| Formula | Symmetry | Case | Functional | Surface energy [J m-2] |
|---|---|---|---|---|
| RbCuCl3 | C2/c | (110) surface, ending in RbCl over Rb | r2SCAN | 0.1 |